We ran r2SCAN+rVV10 on Zr<sub>2</sub>TiTe<sub>6</sub> [C2/m, no. 12] and found that its imaginary part of the dielectric constant due to interband transitions at 3 eV is 7.9 and its imaginary part of the dielectric constant due to interband transitions at 5 eV is 7.8. We ran DFT-r2SCAN on Ti<sub>6</sub>PdSb<sub>2</sub> [P-62m, no. 189] and found that its imaginary part of the dielectric constant due to interband transitions at 3 eV is 18 and its imaginary part of the dielectric constant due to interband transitions at 5 eV is 9.5. We ran DFT-r2SCAN on YCu4P3 [P4/mmm] and found that its imaginary part of the dielectric constant due to interband transitions at 3 eV is 17 and its imaginary part of the dielectric constant due to interband transitions at 5 eV is 8.8. We ran DFT-r2SCAN on SrLaIn<sub>6</sub> [Pmm2, no. 25] and found that its imaginary part of the dielectric constant due to interband transitions at 3 eV is 15 and its imaginary part of the dielectric constant due to interband transitions at 5 eV is 3.8. When MgRuGa [Pmmm, no. 47] is calculated with DFT-r2SCAN, the imaginary part of the dielectric constant due to interband transitions at 3 eV is 5.2 and the imaginary part of the dielectric constant due to interband transitions at 5 eV is 9.0. We ran DFT-r2SCAN on Hf<sub>3</sub>NiRhAuAl<sub>3</sub> [P-6, no. 174] and found that its imaginary part of the dielectric constant due to interband transitions at 3 eV is 14 and its imaginary part of the dielectric constant due to interband transitions at 5 eV is 9.2. When Sr<sub>3</sub>Zn<sub>2</sub>Si<sub>2</sub> [C2/m, no. 12] is calculated with DFT-r2SCAN, the imaginary part of the dielectric constant due to interband transitions at 0.5 eV is 30, the imaginary part of the dielectric constant due to interband transitions at 0.75 eV is 20, the imaginary part of the dielectric constant due to interband transitions at 1 eV is 15, the imaginary part of the dielectric constant due to interband transitions at 1.25 eV is 9.8, the imaginary part of the dielectric constant due to interband transitions at 1.5 eV is 12 and the imaginary part of the dielectric constant due to interband transitions at 2 eV is 14. We ran DFT-r2SCAN on YCoRuGa<sub>2</sub> [I-4m2, no. 119] and found that its imaginary part of the dielectric constant due to interband transitions at 0.5 eV is 63, its imaginary part of the dielectric constant due to interband transitions at 0.75 eV is 56, its imaginary part of the dielectric constant due to interband transitions at 1 eV is 32, its imaginary part of the dielectric constant due to interband transitions at 1.25 eV is 22, its imaginary part of the dielectric constant due to interband transitions at 1.5 eV is 23 and its imaginary part of the dielectric constant due to interband transitions at 2 eV is 19. We ran r2SCAN+rVV10 on CaNi [R-3m] and found that its imaginary part of the dielectric constant due to interband transitions at 0.5 eV is 15, its imaginary part of the dielectric constant due to interband transitions at 0.75 eV is 36, its imaginary part of the dielectric constant due to interband transitions at 1 eV is 23, its imaginary part of the dielectric constant due to interband transitions at 1.25 eV is 15, its imaginary part of the dielectric constant due to interband transitions at 1.5 eV is 13 and its imaginary part of the dielectric constant due to interband transitions at 2 eV is 11. When CaLa<sub>5</sub>Pt<sub>6</sub> [Immm, no. 71] is calculated with DFT-r2SCAN, the imaginary part of the dielectric constant due to interband transitions at 0.5 eV is 62, the imaginary part of the dielectric constant due to interband transitions at 0.75 eV is 19, the imaginary part of the dielectric constant due to interband transitions at 1 eV is 8.6, the imaginary part of the dielectric constant due to interband transitions at 1.25 eV is 5.2, the imaginary part of the dielectric constant due to interband transitions at 1.5 eV is 6.8 and the imaginary part of the dielectric constant due to interband transitions at 2 eV is 18. When MgZr4SnC2 [P-6m2] is calculated with DFT-r2SCAN, the imaginary part of the dielectric constant due to interband transitions at 3 eV is 11 and the imaginary part of the dielectric constant due to interband transitions at 5 eV is 11. We ran DFT-r2SCAN on SrRhPd₂Ga₄ [R3̄m, no. 166] and found that its imaginary part of the dielectric constant due to interband transitions at 3 eV is 7.8 and its imaginary part of the dielectric constant due to interband transitions at 5 eV is 6.9. We ran DFT-r2SCAN on Nd<sub>2</sub>BiO<sub>2</sub> [I4/mmm, no. 139] and found that its imaginary part of the dielectric constant due to interband transitions at 0.5 eV is 6.1, its imaginary part of the dielectric constant due to interband transitions at 0.75 eV is 1.4, its imaginary part of the dielectric constant due to interband transitions at 1 eV is 0.55, its imaginary part of the dielectric constant due to interband transitions at 1.25 eV is 0.26, its imaginary part of the dielectric constant due to interband transitions at 1.5 eV is 0.21 and its imaginary part of the dielectric constant due to interband transitions at 2 eV is 0.13. When SrSc<sub>4</sub>Pd<sub>5</sub> [P4/mmm, no. 123] is calculated with DFT-r2SCAN, the imaginary part of the dielectric constant due to interband transitions at 0.5 eV is 45, the imaginary part of the dielectric constant due to interband transitions at 0.75 eV is 49, the imaginary part of the dielectric constant due to interband transitions at 1 eV is 30, the imaginary part of the dielectric constant due to interband transitions at 1.25 eV is 22, the imaginary part of the dielectric constant due to interband transitions at 1.5 eV is 11 and the imaginary part of the dielectric constant due to interband transitions at 2 eV is 6.4. We ran r2SCAN+rVV10 on InTeS<sub>2</sub> [R-3m, no. 166] and found that its imaginary part of the dielectric constant due to interband transitions at 3 eV is 10 and its imaginary part of the dielectric constant due to interband transitions at 5 eV is 6.6. When NiIrPt<sub>6</sub> [I4/mmm, no. 139] is calculated with DFT-r2SCAN, the imaginary part of the dielectric constant due to interband transitions at 0.5 eV is 207, the imaginary part of the dielectric constant due to interband transitions at 0.75 eV is 118, the imaginary part of the dielectric constant due to interband transitions at 1 eV is 69, the imaginary part of the dielectric constant due to interband transitions at 1.25 eV is 52, the imaginary part of the dielectric constant due to interband transitions at 1.5 eV is 39 and the imaginary part of the dielectric constant due to interband transitions at 2 eV is 26. When CuNi<sub>5</sub>S<sub>8</sub> [F-43m, no. 216] is calculated with DFT-r2SCAN, the imaginary part of the dielectric constant due to interband transitions at 0.5 eV is 57, the imaginary part of the dielectric constant due to interband transitions at 0.75 eV is 25, the imaginary part of the dielectric constant due to interband transitions at 1 eV is 25, the imaginary part of the dielectric constant due to interband transitions at 1.25 eV is 22, the imaginary part of the dielectric constant due to interband transitions at 1.5 eV is 21 and the imaginary part of the dielectric constant due to interband transitions at 2 eV is 16. We ran r2SCAN+rVV10 on ZnTe [Cmcm, no. 63] and found that its imaginary part of the dielectric constant due to interband transitions at 0.5 eV is 1.0, its imaginary part of the dielectric constant due to interband transitions at 0.75 eV is 1.4, its imaginary part of the dielectric constant due to interband transitions at 1 eV is 1.7, its imaginary part of the dielectric constant due to interband transitions at 1.25 eV is 1.7, its imaginary part of the dielectric constant due to interband transitions at 1.5 eV is 1.4 and its imaginary part of the dielectric constant due to interband transitions at 2 eV is 4.1. When InSn<sub>5</sub> [Cmmm, no. 65] is calculated with DFT-r2SCAN, the imaginary part of the dielectric constant due to interband transitions at 3 eV is 7.1 and the imaginary part of the dielectric constant due to interband transitions at 5 eV is 1.3. We ran DFT-r2SCAN on Zr<sub>3</sub>Ir<sub>2</sub>Zn [Pmma, no. 51] and found that its imaginary part of the dielectric constant due to interband transitions at 3 eV is 15 and its imaginary part of the dielectric constant due to interband transitions at 5 eV is 13. When Ni<sub>3</sub>Co<sub>3</sub>Te<sub>8</sub> [R-3m, no. 166] is calculated with DFT-r2SCAN, the imaginary part of the dielectric constant due to interband transitions at 0.5 eV is 45, the imaginary part of the dielectric constant due to interband transitions at 0.75 eV is 47, the imaginary part of the dielectric constant due to interband transitions at 1 eV is 29, the imaginary part of the dielectric constant due to interband transitions at 1.25 eV is 22, the imaginary part of the dielectric constant due to interband transitions at 1.5 eV is 23 and the imaginary part of the dielectric constant due to interband transitions at 2 eV is 19. We ran DFT-r2SCAN on TaGa<sub>2</sub> [Cmcm, no. 63] and found that its imaginary part of the dielectric constant due to interband transitions at 3 eV is 17 and its imaginary part of the dielectric constant due to interband transitions at 5 eV is 18. When SrRhBi2 [P4/nmm] is calculated with r2SCAN+rVV10, the imaginary part of the dielectric constant due to interband transitions at 0.5 eV is 24, the imaginary part of the dielectric constant due to interband transitions at 0.75 eV is 18, the imaginary part of the dielectric constant due to interband transitions at 1 eV is 32, the imaginary part of the dielectric constant due to interband transitions at 1.25 eV is 13, the imaginary part of the dielectric constant due to interband transitions at 1.5 eV is 11 and the imaginary part of the dielectric constant due to interband transitions at 2 eV is 13. We ran DFT-r2SCAN on Sc<sub>6</sub>Zn<sub>5</sub> [Immm, no. 71] and found that its imaginary part of the dielectric constant due to interband transitions at 3 eV is 11 and its imaginary part of the dielectric constant due to interband transitions at 5 eV is 6.9.